Relaxed structures from a DFT study of the gas-phase protolysis Ti(NH2)2Cl2 + NH3 → Ti(NH2)3Cl + HCl

They can include metastable forms and fragments. Learned potentials proposed many of the starting structures.

The reactants' complex (2 Cl, 7 H, 3 N and 1 Ti atoms, singlet), relaxed in ωB97X-D3(BJ):
13
pbc="F F F"
Ti 0.112 0.382 0.284
Cl -0.484 2.06 -1.118
Cl 2.218 -0.227 0.858
N -1.139 -1.005 0.393
H -1.267 -1.743 -0.286
H -1.785 -1.105 1.163
N -0.277 1.286 1.867
H -0.897 2.084 1.925
H 0.217 1.14 2.738
N 0.733 -0.623 -1.722
H -0.013 -0.629 -2.41
H 1.488 -0.056 -2.097
H 1.094 -1.563 -1.597
